When an In atom (neighbours O at 2.14, 2.17, 2.19, 2.19, 2.20 and 2.32 Å; nearest metal Zn at 3.10 Å; 4.38 Å from the defect) at interstitial H (charge 0; as H on metal; nearest metals Zn at 1.7 Å, Zn at 1.9 Å, Zn at 2.5 Å, Zn at 3.1 Å and Zn at 3.1 Å) in amorphous In-Zn oxide (In:Zn = 1:1) is calculated with r²SCAN (remark: a learned potential made the glass; the structure isn't a minimum in HSE06; this form is never the stable one in HSE06), the l = 0 component of the spin population in the atom's PAW augmentation sphere is -0.001 electrons, the α minus β p-electron population in the atom's PAW sphere is 0.000 electrons and the d spin density integrated over the atom's PAW sphere is 0.001 electrons.
When the gas-phase dissociation Ge(OMe) → Ge + OCH3 is calculated with ωB97M-V//ωB97X-D3(BJ) (remark: not checked against measurements; an atom's spin-orbit lowering may be too small), the bond dissociation energy at 0 K is 3.62 eV.
We ran transition-state theory on rev-vdW-DF2//r²SCAN+rVV10 on the reaction BCl3 → BCl2* + Cl* (opening one of the surface's Si-Si bonds) on Si(100)-(2×1):H with one H per dimer atom (surface cell area 1.18 nm², p = 10 Pa) (remark: this method missed its lab check on sticking probabilities; with estimated vibrations) and found that its log10 of the net rate per site in s⁻¹ at 150 °C, for this reaction in the absence of competing ones is -18.3, its log10 of the net rate per site in s⁻¹ at 250 °C, for this reaction in the absence of competing ones is -14.7, its log10 of the net rate per site in s⁻¹ at 350 °C, for this reaction in the absence of competing ones is -12.4 and its log10 of the net rate per site in s⁻¹ at 450 °C, for this reaction in the absence of competing ones is -11.9.
When the gas-phase dissociative electron attachment e⁻ + Ir(MeCp)(chd) → Ir(chd) + MeCp⁻ (chd: 1,3-cyclohexadiene) is calculated with ωB97M-V//ωB97X-D3(BJ) (remark: not checked against measurements), the thermochemical threshold E_th(0 K) is 3.97 eV.
When the Ta_{i} defect in β-Si3N4 (charge +3, spin 1, about S6 symmetry, nucleus: Si with 4 N at 1.71 to 1.80 Å, 3.48 Å from the atom with the most spin, mean of 6 alike) is calculated with HSE (remark: the isotropic part lacks core polarization), the ²⁹Si Fermi contact term is -7.93 MHz and the ²⁹Si dipolar hyperfine coupling T (A∥ = a_iso + 2T) is -0.62 MHz.
We ran transition-state theory on optB88-vdW//r²SCAN+rVV10 on butanal adsorbed on amorphous SiO2 with a methylated surface, used as a model of SiOCH, having 2.8 Si-CH3 and 1.4 OH per square nanometer (lateral cell area: 1.45 nm²) (remark: not checked against measurements; one patch of a glass that a learned potential made; the slab may have a lower form) and found that its Arrhenius desorption activation energy of the intact molecule at 250 °C is 0.89 eV, its log10(k_des/s⁻¹) for molecular desorption at 150 °C is 6.7, its log10(k_des/s⁻¹) for molecular desorption at 250 °C is 8.8, its log10(k_des/s⁻¹) for molecular desorption at 350 °C is 10.1 and its log10(k_des/s⁻¹) for molecular desorption at 450 °C is 11.1.
When H atom transfer from adsorbed COH to the Si-terminated NiSi2(111) surface, leaving CO* is calculated with optB88-vdW//rev-vdW-DF2 (remark: the same calculation in rev-vdW-DF2 missed its lab check), the barrier height from the adsorbed reactant to the transition state is 0.54 eV.
We ran RPBE on Ni_2 on TiN(111):O, with O in all sites of the next N layer (minimum-energy configuration found, non-reacted with the surface) (remark: the same calculation in r2SCAN+rVV10 missed its lab check; rests on an intact structure that is metastable against reacting with the surface; an idealized termination) and found that its E_b = [n E_adatom/slab − E_cluster/slab − (n − 1) E_slab]/n is -0.09 eV, its energy to remove one atom from the cluster as an isolated adatom is -0.18 eV, its energy per atom above the bulk-metal reference is 2.31 eV and its per-atom atomisation energy of the adsorbed cluster into gas-phase atoms, leaving the clean slab is 1.82 eV.
When the reaction MoOCl4 → MoOCl3* + Cl* on Cu2O(100) with 5.6 bridging OH per nm² (a model of copper's native oxide) (1.43 nm² cell) is calculated with r²SCAN+rVV10 (remark: this method missed its lab check on barriers; a spin crossing wasn't calculated; an electron probably moves on adsorption), the activation barrier from the adsorbed state is 0.55 eV.
When Ni2In3 (P-3m1) (r2SCAN structure) is calculated with r²SCAN with spin–orbit coupling, the product of bulk resistivity and electron mean free path for current along a, with constant mean free path is 12.9 ×10⁻¹⁶ Ω m², the ρλ along the c axis at constant λ is 20.1 ×10⁻¹⁶ Ω m² and the resistivity times electron mean free path (same λ for all states, from the directional mean of the conductivity) is 14.7 ×10⁻¹⁶ Ω m².
We ran transition-state theory on optB88-vdW//r²SCAN+rVV10 on the reaction [C4H3N]H* + Hf(NMe2)4 → [C4H3N]Hf(NMe2)3* + HNMe2 (Hf(NMe2)4 = tetrakis(dimethylamido)hafnium) at a full inhibitor layer of pyrrole (bound by pyrrole → C4H4N* + ½ H2; 4.7 per nm²), less one molecule per cell, on bare W(110) (1.48 nm² cell, gas at 10 Pa) (remark: not checked against measurements; with estimated vibrations) and found that its Arrhenius parameter E_a for the rate constant from the adsorbed state at 250 °C is 0.30 eV, its log10 of the rate constant from the adsorbed state in s⁻¹ at 250 °C is 5.6, its log10 of the back-reaction rate constant in s⁻¹ at 250 °C is 9.8 and its log10 of the reaction probability per surface collision at 250 °C is -1.8.
When a Zn atom (neighbours O at 1.87, 1.87 and 2.07 Å; H at 1.81 Å; nearest metal In at 2.93 Å; 1.81 Å from the defect) at an O vacancy holding one H (charge +1; as H on metal; the missing O was bonded to 3 In and 1 Zn; nearest metals Zn at 1.9 Å, In at 2.2 Å, In at 2.3 Å, In at 2.7 Å and Zn at 3.6 Å) in In-Ga-Zn oxide (amorphous, 1:1:2 metal atomic ratio) is calculated with LAK ΔSCF on r²SCAN geometries (remark: not checked against measurements; a learned potential made the glass; includes a lasting rearrangement of the glass; without the cell's charged background, about 0.2 eV higher per unit of positive charge), the core-electron binding energy shift ΔCEBE of Zn 2p from the Zn mean in the defect-free film is 0.52 eV.